r²SCAN+rVV10 gives rhombohedral Y3Rh2 [R-3] a formation energy per atom of -0.7 eV per atom.
r²SCAN gives tetragonal AcPtSi [I41md] a formation energy per atom of -1.2 eV per atom.
r²SCAN predicts that triclinic PbZn26OS26 [P1] has a formation energy per atom of -1.0 eV per atom.
r²SCAN+rVV10 predicts that PbSi2O6 [P42/mnm] has a formation energy per atom of -2.1 eV per atom.
r²SCAN+rVV10 gives tetragonal uranium peroxide [I4/mmm] a formation energy per atom of -1.9 eV per atom.
r²SCAN+rVV10 gives triclinic CsInHf2O6 [P-1] a formation energy per atom of -3.0 eV per atom.
r²SCAN+rVV10 predicts that LiPbIO6 [P312] has a formation energy per atom of -0.9 eV per atom.
GGA-PBE gives orthorhombic La2Au [Pnma] a formation energy per atom of -0.6 eV per atom.
r²SCAN+rVV10 gives trigonal Li2ThN2 [P-3m1] a formation energy per atom of -1.2 eV per atom.
r²SCAN gives monoclinic Li4Ca3Si2N6 [C2/m] a formation energy per atom of -1.2 eV per atom.
r²SCAN predicts that hcp aluminum [P63/mmc] has a formation energy per atom of 0.0 eV per atom.
r²SCAN gives orthorhombic PaAl4 [Imma] a formation energy per atom of -0.2 eV per atom.